TaS4 [C2/c], antimony dopant on a sulfur site (site 4 of 4), 6.25% Sb doping by HSE06+D3(BJ) -> theoretical energy gap between occupied and unoccupied states 0.000 eV